Calculations on W3Mo5N8 (P3m1) (at 4 GPa) with DFT-PBE yield a N(E) within ~0.4 eV of E$_{F}$ of 0.381 states/eV per atom. With vdW-DF, we obtain for TaWSe4 (C2/m) (+1% uniaxial strain along [001]) (remark: doubtful) a N(E) within ~0.4 eV of E$_{F}$ of 0.456 states/eV per atom. Calculations on W$_{10}$GeSi$_{5}$ (Fmm2) (uniaxial strain ∥ [010]: +2.4%) with r2SCAN+rVV10 yield a N(E) within ~0.4 eV of E$_{F}$ of 0.522 states/eV per atom. Calculations on Ti5Nb2N7 (C2/m) (+1.5% biaxial strain in the (010) plane) with DFT-PBE yield a N(E) within ~0.4 eV of E$_{F}$ of 0.456 states/eV per atom, an energy relative to the unstrained structure of 7.617 meV atom⁻¹ and an average of the two in-plane principal stresses (tension taken as positive) of 7.999 GPa. With DFT-PBEsol, we obtain for Ta$_{3}$Ni$_{2}$Si (Fd-3m) (under 10 GPa) (remark: doubtful: the average over energy may be far from the value at the Fermi level itself, and can even change the other way) a N(E) within ~0.4 eV of E$_{F}$ of 0.825 states/eV per atom. Calculations on HfTaN (Pmn2$_{1}$) (Pmn21 ordering, 50% unlike pairs) with DFT-r2SCAN yield a N(E) within ~0.4 eV of E$_{F}$ of 0.263 states/eV per atom and a total energy minus that of the Pm configuration in which 50% of pairs are unlike of -18.76 meV atom⁻¹. With DFT-PBEsol, we obtain for RuCu$_{2}$Al$_{6}$ (Cmcm) a N(E) within ~0.4 eV of E$_{F}$ of 0.444 states/eV per atom and a configurational energy (I4/mmm ordering taken as zero) of -3.003 meV atom⁻¹. With DFT-PBE, we obtain for La$_{3}$Ni$_{4}$Si$_{4}$ (Immm) (+0.5% (001) biaxial strain) a N(E) within ~0.4 eV of E$_{F}$ of 0.786 states/eV per atom. With DFT-PBE, we obtain for OsRu$_{3}$B$_{8}$ (Amm2) a N(E) within ~0.4 eV of E$_{F}$ of 0.233 states/eV per atom. With DFT-PBE, we obtain for Sr$_{2}$Pd$_{5}$Cd$_{5}$ (P-6m2) a N(E) within ~0.4 eV of E$_{F}$ of 0.413 states/eV per atom. Calculations on MnPt$_{5}$Ni$_{6}$ (P4/mmm) (-1% (001) biaxial strain) with DFT-PBEsol yield a N(E) within ~0.4 eV of E$_{F}$ of 1.449 states/eV per atom, a degree of spin polarisation around E$_{F}$ of -20.70 %, a highest spin moment of any atom of 3.307 μB, an energy relative to the unstrained structure of 1.848 meV atom⁻¹ and an average of the two in-plane principal stresses (tension taken as positive) of -2.588 GPa. With DFT-PBE, we obtain for NbSi5C5Sn (Pm) a N(E) within ~0.4 eV of E$_{F}$ of 0.189 states/eV per atom.